Computed values

Task: estimate the PBEsol result for Cu2ZnBr4 in P-42m.
Answer: c33 37.04 GPa, c44 18.64 GPa, ν_VRH 0.317, polycrystalline longitudinal sound velocity 2.963 km/s, isotropic aggregate V_S 1.534 km/s and elastic-constant Debye temperature T_D 176.1 K

Task: estimate the PBEsol result for rhombohedral AgF2Rb in R-3m, #166.
Answer: c33 59.22 GPa, c44 2.19 GPa, ν_VRH 0.411, polycrystalline longitudinal sound velocity 2.395 km/s, isotropic aggregate V_S 0.929 km/s and elastic-constant Debye temperature T_D 107.5 K

Q: What does PBEsol give for tetragonal Ga2Pt2Zn in P4/mbm, #127?
A: The c33 is 176.2 GPa, the c44 is 66.56 GPa, the ν_VRH is 0.373, the polycrystalline longitudinal sound velocity is 4.146 km/s, the isotropic aggregate V_S is 1.863 km/s and the elastic-constant Debye temperature T_D is 251.3 K.

Q: What does PBEsol give for BaAu2Sn in P63/mmc?
A: The c33 is 62.56 GPa, the c44 is 18.45 GPa and the ν_VRH is 0.331.

Task: estimate the PBEsol result for Sc4Pt2AgZn in R-3m.
Answer: c33 189.2 GPa, c44 36.09 GPa, ν_VRH 0.348, polycrystalline longitudinal sound velocity 4.491 km/s, isotropic aggregate V_S 2.169 km/s and elastic-constant Debye temperature T_D 277.8 K

Task: estimate the r2SCAN result for rhombohedral CdCs2K2P2 in R-3m, #166.
Answer: c33 35.00 GPa, c44 4.27 GPa, ν_VRH 0.320, polycrystalline longitudinal sound velocity 2.842 km/s, isotropic aggregate V_S 1.463 km/s and elastic-constant Debye temperature T_D 141.3 K

Q: What does PBEsol give for tetragonal BCoLaN in P4/nmm, #129?
A: The c33 is 291.0 GPa, the c44 is 70.18 GPa, the ν_VRH is 0.307, the polycrystalline longitudinal sound velocity is 6.184 km/s, the isotropic aggregate V_S is 3.263 km/s and the elastic-constant Debye temperature T_D is 468.5 K.

Task: estimate the PBEsol result for Nb8Co in I4/mmm.
Answer: c33 291.9 GPa, c44 41.05 GPa, ν_VRH 0.372, polycrystalline longitudinal sound velocity 5.450 km/s, isotropic aggregate V_S 2.460 km/s and elastic-constant Debye temperature T_D 323.4 K

Q: What does PBEsol give for hexagonal C2SSc4Se in P-6m2, #187?
A: The c33 is 264.1 GPa, the c44 is 96.51 GPa, the ν_VRH is 0.213, the polycrystalline longitudinal sound velocity is 7.703 km/s, the isotropic aggregate V_S is 4.654 km/s and the elastic-constant Debye temperature T_D is 616.2 K.

Task: estimate the HSEsol result for BaMg6Al2 in P4/mmm.
Answer: c33 51.14 GPa, c44 38.56 GPa and ν_VRH 0.212

Task: estimate the PBEsol result for tetragonal CaCuO2 in P4/mmm, #123.
Answer: c33 190.0 GPa, c44 38.90 GPa, ν_VRH 0.276, polycrystalline longitudinal sound velocity 6.844 km/s, isotropic aggregate V_S 3.810 km/s and elastic-constant Debye temperature T_D 559.1 K

Task: estimate the PBEsol result for Ti4GaC2Se in P-6m2.
Answer: c33 297.5 GPa, c44 128.9 GPa, ν_VRH 0.190, polycrystalline longitudinal sound velocity 7.538 km/s, isotropic aggregate V_S 4.662 km/s and elastic-constant Debye temperature T_D 647.5 K